Simulation summary

Crystal, System, Method, Bader charge of Al (one atom 3.0 Å from the defect's centre) [e], Bader charge of O (one atom 3.2 Å from the defect's centre) [e], Bader charge of Al (one atom 3.2 Å from the defect's centre) [e], Bader charge of O (one atom 3.5 Å from the defect's centre) [e], Bader charge of O (mean over 2 atoms 3.6 Å from the defect's centre) [e], Bader charge of O (one atom 4.1 Å from the defect's centre) [e]
sapphire (Al2O3), "Cl(O)-N(O) complex, q = 0", r²SCAN, 2.49, -1.68, 2.49, -1.67, -1.67, -1.67